## rhombohedral K₃SSbSe₃ (space group R3c), gap: HSE06, wavelength: 589, thickness: 500
r2SCAN+rVV10 with independent particles and HSE06's gap, at long wavelengths results
index of refraction n(λ → ∞) at the independent-particle level: 2.14
long-wavelength birefringence in the independent-particle approximation: 0.068

## monoclinic sodium mercury indium oxide (NaHg₂InO₄) (space group C2/m), gap: HSE06, wavelength: 589, thickness: 500
r2SCAN with independent particles and HSE06's gap, at long wavelengths results
index of refraction n(λ → ∞) at the independent-particle level: 2.10
long-wavelength birefringence in the independent-particle approximation: 0.356